reaction Al(CH3CH(CH2)CH3)2* + TiCpCl3* → Al(CH3CH(CH2)CH3)2Cl* + TiCpCl2* on Al-terminated γ-TiAl(110) by RPBE//rev-vdW-DF2 (remark: this method puts whole depositions too far uphill; may include the slab's own magnetism) → ΔE of reaction with adsorbates at infinite separation -0.44 eV